Calculations on vapor-phase GeH$_3$(NH$_2$) splitting into neutral GeH$_3$ and NH$_2$ fragments with B2GP-PLYP-D3(BJ)//ωB97X-D3(BJ) (remark: not checked against measurements) yield a bond dissociation energy at 0 K of 3.54 eV.
Calculations on the gas-phase dissociation i-Si4H10 → Si(SiH3)3 + H with B2GP-PLYP-D3(BJ)//ωB97X-D3(BJ) (remark: not checked against measurements) yield a bond dissociation energy at 0 K of 3.48 eV.
Calculations on the gas-phase dissociation HfPhCl3 → HfCl3 + Ph with ωB97M-V//ωB97X-D3(BJ) (remark: not checked against measurements) yield a bond dissociation energy at 0 K of 3.86 eV.
Calculations on cleavage of the Ir(PF$_3$)$_4$–H bond in gas-phase IrH(PF$_3$)$_4$ with PBE0-D3(BJ)//ωB97X-D3(BJ) (remark: not checked against measurements) yield a bond dissociation energy at 0 K of 3.47 eV.
With r2SCAN-D4//ωB97X-D3(BJ), we obtain for the gas-phase dissociation CH2ClCH2Cl → CH2Cl + CH2Cl (parent molecule: 1,2-dichloroethane) (remark: not checked against measurements) a bond dissociation energy at 0 K of 3.29 eV.
Calculations on the gas-phase dissociation AgS → Ag + S with PBE0-D3(BJ)//ωB97X-D3(BJ) (remark: not checked against measurements) yield a bond dissociation energy at 0 K of 2.30 eV.
Calculations on the gas-phase dissociation AlCl(NMe2) → Al(NMe2) + Cl with ωB97M-V//ωB97X-D3(BJ) (remark: not checked against measurements) yield a bond dissociation energy at 0 K of 3.19 eV.
Calculations on the Os–Cl bond in gas-phase OsCl with r2SCAN-D4//ωB97X-D3(BJ) (remark: not checked against measurements; includes a large, rough spin-orbit shift) yield a bond dissociation energy at 0 K of 3.96 eV.
With ωB97M-V//ωB97X-D3(BJ), we obtain for the gas-phase dissociation Mo(MeCp)(CO)(NO) → Mo(MeCp)(NO) + CO (remark: not checked against measurements; the double hybrid and the other functionals disagree; a ground state's spin is unsure) a bond dissociation energy at 0 K of 1.94 eV.
Calculations on the gas-phase dissociation InMe(OiPr) → In(OiPr) + CH3 with r2SCAN-D4//ωB97X-D3(BJ) (remark: not checked against measurements) yield a bond dissociation energy at 0 K of 0.65 eV.
With ωB97M-V//ωB97X-D3(BJ), we obtain for the unimolecular gas-phase decomposition of Nb(NH$_2$) to Nb + NH$_2$ (remark: not checked against measurements) a bond dissociation energy at 0 K of 3.84 eV.
With B2GP-PLYP-D3(BJ)//ωB97X-D3(BJ), we obtain for the gas-phase dissociation ZnCpMe → ZnMe + Cp (remark: not checked against measurements) a bond dissociation energy at 0 K of 3.09 eV.
With r2SCAN-D4//ωB97X-D3(BJ), we obtain for the gas-phase dissociation RuF2(OH) → RuF2 + OH (remark: not checked against measurements) a bond dissociation energy at 0 K of 2.67 eV.
Calculations on the gas-phase dissociation AlMe2(nBu) → AlMe(nBu) + CH3 with ωB97M-V//ωB97X-D3(BJ) (remark: not checked against measurements) yield a bond dissociation energy at 0 K of 3.67 eV.
Calculations on the gas-phase dissociation ScCp2 → ScCp + Cp with ωB97M-V//ωB97X-D3(BJ) (remark: not checked against measurements) yield a bond dissociation energy at 0 K of 4.56 eV.
With CCSD(T)//ωB97X-D3(BJ), we obtain for the Pt–Cl bond in gas-phase PtCl (remark: not checked against measurements; a ground state's spin is unsure) a bond dissociation energy at 0 K of 3.25 eV.